Simulation summary

TM predicts that Se substituting for Ge in Ni2GeO4 [Fd-3m] (1 in 8) (remark: doubtful: it includes the strain energy of another functional's geometry) has a substitution energy of 4.55 eV.
PBEsol predicts that a (11$\bar{2}$0)-oriented surface of titanium molybdenum ruthenium nitride TiMo$_{2}$RuN$_{4}$ [P$\bar{3}$m1] (slab thickness = 5.7 Å) has a vacuum work function of 4.12 eV.